With r²SCAN+U, we obtain for Ca2V3O8 (P63, #173) a max. phonon frequency of 765 cm-1, an average phonon frequency of 366 cm-1, a Debye temp. (from avg. phonon frequency) of 702 K, a widest phononic band gap of 21 cm-1, a zero-point vibrational energy (ZPVE) of 68.0 meV/atom and a specific heat at constant volume at 298 K of 0.682 J/(g K).

With r²SCAN+rVV10, we obtain for Zn3In2F8 (C2/m, #12) a max. phonon frequency of 452 cm-1, a highest long-wavelength LO phonon frequency ω_LO of 452 cm-1, an average phonon frequency of 219 cm-1, a Debye temp. (from avg. phonon frequency) of 420 K, a widest phononic band gap of 0 cm-1 and a zero-point vibrational energy (ZPVE) of 40.7 meV/atom.

Calculations on YCuSnSe3 (P21/m, #11) with r²SCAN yield a max. phonon frequency of 225 cm-1, a highest long-wavelength LO phonon frequency ω_LO of 225 cm-1, an average phonon frequency of 121 cm-1, a Debye temp. (from avg. phonon frequency) of 232 K, a widest phononic band gap of 0 cm-1 and a zero-point vibrational energy (ZPVE) of 22.5 meV/atom.

Calculations on Nb2CP MAX phase with r²SCAN yield a max. phonon frequency of 611 cm-1, an average phonon frequency of 321 cm-1, a Debye temp. (from avg. phonon frequency) of 615 K, a widest phononic band gap of 120 cm-1, a zero-point vibrational energy (ZPVE) of 59.6 meV/atom and a specific heat at constant volume at 298 K of 0.351 J/(g K).

With r²SCAN, we obtain for Sm2OS2 (P21/c) a max. phonon frequency of 506 cm-1, an average phonon frequency of 220 cm-1, a Debye temp. (from avg. phonon frequency) of 422 K, a widest phononic band gap of 64 cm-1, a zero-point vibrational energy (ZPVE) of 41.0 meV/atom and a specific heat at constant volume at 298 K of 0.293 J/(g K).

With r²SCAN, we obtain for La3Pd4Zn4 (Immm) a max. phonon frequency of 200 cm-1, an average phonon frequency of 108 cm-1, a Debye temp. (from avg. phonon frequency) of 208 K, a widest phononic band gap of 0 cm-1, a zero-point vibrational energy (ZPVE) of 20.1 meV/atom and a specific heat at constant volume at 298 K of 0.242 J/(g K).

With r²SCAN+rVV10, we obtain for ordered CdSe0.25S0.75 (R3m, #160) a max. phonon frequency of 298 cm-1, an average phonon frequency of 162 cm-1, a Debye temp. (from avg. phonon frequency) of 310 K, a widest phononic band gap of 34 cm-1, a zero-point vibrational energy (ZPVE) of 30.1 meV/atom and a specific heat at constant volume at 298 K of 0.299 J/(g K).

Calculations on potassium pentafluorotellurate(IV) (Pbcm, #57) with r²SCAN yield a max. phonon frequency of 630 cm-1 and a highest long-wavelength LO phonon frequency ω_LO of 630 cm-1.

With r²SCAN+U, we obtain for RbK2Mn2F7 (I4/mmm, #139) a max. phonon frequency of 492 cm-1, a highest long-wavelength LO phonon frequency ω_LO of 473 cm-1, an average phonon frequency of 191 cm-1, a Debye temp. (from avg. phonon frequency) of 367 K, a widest phononic band gap of 0 cm-1 and a zero-point vibrational energy (ZPVE) of 35.6 meV/atom.

With r²SCAN+rVV10, we obtain for Na3SmBr6 (R-3, #148) a max. phonon frequency of 214 cm-1, a highest long-wavelength LO phonon frequency ω_LO of 214 cm-1, an average phonon frequency of 108 cm-1, a Debye temp. (from avg. phonon frequency) of 207 K, a widest phononic band gap of 33 cm-1 and a zero-point vibrational energy (ZPVE) of 20.1 meV/atom.

With r²SCAN+U, we obtain for Li2Fe3SnO8 (Cc, #9) (remark: may be too low, without LO-TO splitting) a max. phonon frequency of 723 cm-1.

With r²SCAN, we obtain for AgScV2O7 (C2, #5) a max. phonon frequency of 983 cm-1, a highest long-wavelength LO phonon frequency ω_LO of 971 cm-1, an average phonon frequency of 370 cm-1, a Debye temp. (from avg. phonon frequency) of 710 K, a widest phononic band gap of 157 cm-1 and a zero-point vibrational energy (ZPVE) of 68.9 meV/atom.

With r²SCAN, we obtain for ullmannite-type IrSbSe a max. phonon frequency of 244 cm-1, a highest long-wavelength LO phonon frequency ω_LO of 240 cm-1, an average phonon frequency of 171 cm-1, a Debye temp. (from avg. phonon frequency) of 329 K, a widest phononic band gap of 16 cm-1 and a zero-point vibrational energy (ZPVE) of 31.9 meV/atom.

Calculations on Mn15O20Br6 (Fm-3m, #225) with r²SCAN+U yield a max. phonon frequency of 708 cm-1, a highest long-wavelength LO phonon frequency ω_LO of 690 cm-1, an average phonon frequency of 339 cm-1, a Debye temp. (from avg. phonon frequency) of 651 K, a widest phononic band gap of 25 cm-1 and a zero-point vibrational energy (ZPVE) of 63.1 meV/atom.

With r²SCAN+rVV10, we obtain for ZnGaAlTe4 (I-4, #82) a max. phonon frequency of 334 cm-1, a highest long-wavelength LO phonon frequency ω_LO of 334 cm-1, an average phonon frequency of 144 cm-1, a Debye temp. (from avg. phonon frequency) of 277 K, a widest phononic band gap of 86 cm-1 and a zero-point vibrational energy (ZPVE) of 26.9 meV/atom.

With r²SCAN+rVV10, we obtain for Ca5SnSe6 (C2/m, #12) a max. phonon frequency of 259 cm-1, a highest long-wavelength LO phonon frequency ω_LO of 259 cm-1, an average phonon frequency of 142 cm-1, a Debye temp. (from avg. phonon frequency) of 273 K, a widest phononic band gap of 0 cm-1 and a zero-point vibrational energy (ZPVE) of 26.4 meV/atom.

Calculations on defect chalcopyrite HgAl2Se4 (I-4, #82) with r²SCAN yield a max. phonon frequency of 396 cm-1, a highest long-wavelength LO phonon frequency ω_LO of 392 cm-1, an average phonon frequency of 181 cm-1, a Debye temp. (from avg. phonon frequency) of 347 K, a widest phononic band gap of 96 cm-1 and a zero-point vibrational energy (ZPVE) of 33.6 meV/atom.

With r²SCAN, we obtain for Y6UO12 (R-3) a max. phonon frequency of 730 cm-1, an average phonon frequency of 322 cm-1, a Debye temp. (from avg. phonon frequency) of 617 K, a widest phononic band gap of 55 cm-1, a zero-point vibrational energy (ZPVE) of 59.8 meV/atom and a specific heat at constant volume at 298 K of 0.395 J/(g K).

With r²SCAN, we obtain for ordered Hf0.5Zr0.5O2 (P21, #4) a max. phonon frequency of 790 cm-1, a highest long-wavelength LO phonon frequency ω_LO of 790 cm-1, an average phonon frequency of 370 cm-1, a Debye temp. (from avg. phonon frequency) of 710 K, a widest phononic band gap of 0 cm-1 and a zero-point vibrational energy (ZPVE) of 68.9 meV/atom.

With r²SCAN, we obtain for MgZr2N (R-3m, #166) a max. phonon frequency of 513 cm-1, an average phonon frequency of 250 cm-1, a Debye temp. (from avg. phonon frequency) of 480 K, a widest phononic band gap of 127 cm-1, a zero-point vibrational energy (ZPVE) of 46.5 meV/atom and a specific heat at constant volume at 298 K of 0.393 J/(g K).

Calculations on Ba2CaPd3O6 (Fmmm, #69) with r²SCAN yield a max. phonon frequency of 594 cm-1, a highest long-wavelength LO phonon frequency ω_LO of 591 cm-1, an average phonon frequency of 284 cm-1, a Debye temp. (from avg. phonon frequency) of 545 K, a widest phononic band gap of 19 cm-1 and a zero-point vibrational energy (ZPVE) of 52.8 meV/atom.

With r²SCAN+rVV10, we obtain for defect chalcopyrite HgGa2Se4 (I-4) a max. phonon frequency of 274 cm-1, a highest long-wavelength LO phonon frequency ω_LO of 274 cm-1, an average phonon frequency of 146 cm-1, a Debye temp. (from avg. phonon frequency) of 281 K, a widest phononic band gap of 8 cm-1 and a zero-point vibrational energy (ZPVE) of 27.2 meV/atom.

With r²SCAN, we obtain for Ba2As6O11 (P1, #1) a max. phonon frequency of 852 cm-1, a highest long-wavelength LO phonon frequency ω_LO of 852 cm-1, an average phonon frequency of 319 cm-1, a Debye temp. (from avg. phonon frequency) of 612 K, a widest phononic band gap of 60 cm-1 and a zero-point vibrational energy (ZPVE) of 59.3 meV/atom.

With r²SCAN, we obtain for Zr2Cu (I4/mmm, #139) a max. phonon frequency of 214 cm-1, an average phonon frequency of 135 cm-1, a Debye temp. (from avg. phonon frequency) of 259 K, a widest phononic band gap of 0 cm-1, a zero-point vibrational energy (ZPVE) of 25.1 meV/atom and a specific heat at constant volume at 298 K of 0.292 J/(g K).